DFT results

Co3Ir5 in No. 65, neutral antisite cobalt on the iridium sublattice (site 1 of 3), 32-atom supercell / r²SCAN+rVV10 / DOS within ~0.4 eV of EF 1.129 states/eV per atom / spin polarisation of the electronic states near the Fermi level -16.65 % / net magnetic moment of the simulation cell (spin only) 31.64 μB / maximum atom-resolved spin moment 2.026 μB